Task: estimate the DFT-r2SCAN result for CrN (P6$_3$/mmc) (T/K = 300).
Answer: frequency at which the normalised accumulated lattice thermal conductivity reaches 50% 135 1/cm and frequency at which the normalised accumulated lattice thermal conductivity reaches 90% 263 1/cm

Q: What does DFT-r2SCAN give for CrON (C2/m) (at 300 K)?
A: The frequency at which the normalised accumulated lattice thermal conductivity reaches 50% is 152 1/cm and the frequency at which the normalised accumulated lattice thermal conductivity reaches 90% is 289 1/cm.